| crystal | symmetry | case | measured | functional | remark | result |
|---|---|---|---|---|---|---|
| Ni3Sn4 intermetallic | C2/m | (110) facet, 3.8 Å slab | - | GGA-PBEsol | - | surface energy per unit area 1.25 J/m2 |
| beta-Ti3Au | - | Li at the Au position (Li(Au)), site fraction 1/8 | - | r²SCAN | - | substitutional energy 3.11 eV |
| titanium platinum silicide (TiPtSi) | F-43m | (110) facet, 10.4 Å slab | - | HSEsol | doubtful: the step to a band edge, which was taken from another method's bands, may not hold here | computed minimum direct band gap 0.527 eV |
| hR6-calcium disilicide | - | - | - | SCAN | - | average DOS within approximately ±0.4 eV of the Fermi level 0.148 states/eV per atom |
| lead hafnium titanium oxide (Pb3Hf2TiO9) | Cm | - | - | r2SCANh | - | computed band gap 3.94 eV |
| TiSn2Se6 | R-3 | neutral Sn vacancy, 36-atom cell | - | r2SCAN+rVV10 | - | average DOS within approximately ±0.4 eV of the Fermi level 0.476 states/eV per atom |
| In2O3 | Pbcn | N substituting for O (site 1 of 2), 1 in 24 | - | GGA-PBE | - | net μ_spin per cell 1 μB; maximum atom-resolved spin moment 0.678 μB |
| Bi4S5Te | C2/m | - | - | PET-OMat-S+D3(BJ) (machine-learned potential) | - | average volume per atom 27.0 Å^3/atom |
| Ta2VC3 | P-3m1 | - | - | GGA-PBE | - | average volume per atom 10.5 Å^3/atom |
| CdI2-type hafnium disulfide | - | sheet, 1-layer-thick film | - | SevenNet-0+D3(BJ) (machine-learned potential) | - | ΔHf -1.59 eV per atom |
| ordered Ge0.5Si0.5O2 | P21 | - | - | GGA-PBEsol | - | a 5.000 Å; lattice constant b 5.038 Å; lattice parameter c 7.036 Å; density ρ 3.087 g/cm^3; average nearest-neighbor distance ⟨dNN⟩ 1.665 Å; interaxial angle β in the conventional cell 90.21 deg |
| tungsten rhenium selenide (WReSe4) | Cm | sheet, thickness of 3 layers | - | optB88-vdW | - | average DOS within approximately ±0.2 eV of the Fermi level 0.444 states/eV per atom |
| Rb4MoSeS3 | R3m | - | - | HSE06@PBE | doubtful: the k-points may have missed a band edge, or a crossing of bands | computed band gap 1.44 eV |
| aluminum indium oxide (AlInO3) | R3c | neutral vacant In site (Va(In)), calculated in a cell of 40 atoms | - | GGA-PBEsol | - | net μ_spin per cell 3 μB; maximum atom-resolved spin moment 0.378 μB |
| copper | - | (001) film, around 14 angstroms thick, outermost copper swapped out for palladium | - | GGA-PBEsol | - | work function 5.27 eV |
| ordered W0.5Mo0.5Te2 | P-6m2 | Bi at the Te position (Bi(Te)) (next to 3 W), 25% Bi doping | - | optB88-vdW | - | computed energy of the lowest unoccupied state relative to the highest occupied state 0.000 eV |
| Cs2AgBiI4Br2 | I4/mmm | - | - | rSCAN | doubtful: it includes the strain energy of another functional's geometry | ΔHf -1.21 eV per atom |
| InGaAsSb | R3m | neutral antisite As on the Sb sublattice (As(Sb)), 28-atom cell, μi = μi(pure element) | - | PET-MAD-S 1.6 (machine-learned potential) | - | formation enthalpy -0.50 eV |
| hexagonal cadmium telluride (11-20) surface | - | 7.0 Å slab | CdTe (F-43m): ionisation energy = 5.8 eV | GGA-PBE | - | ionization potential 5.49 eV |
| rutile VO2 | P42/mnm | - | - | AM05 | - | average DOS within approximately ±0.4 eV of the Fermi level 0.540 states/eV per atom; spin polarization near the Fermi level 68.91 %; maximum atom-resolved spin moment 0.978 μB |
| ordered InP0.8As0.2 | R3m | - | - | GFN1-xTB (tight binding) | - | bulk elastic modulus 65 GPa |
| niobium nitride (110) surface | I41md | 5.1 Å slab | - | GGA-PBEsol | doubtful: the gap is so narrow that the bands may be crossed or inverted | computed minimum direct band gap 0.311 eV |
| calcium gallium arsenide (CaGa2As2) | R-3m | (11-20) facet, 4.0 Å slab | - | r²SCAN | - | conduction band minimum below the vacuum level 2.96 eV |
| In4TeSSe2 | Cm | sheet, thickness of 2 layers | - | PBE+D3(BJ) | doubtful | conduction band minimum below the vacuum level 4.81 eV |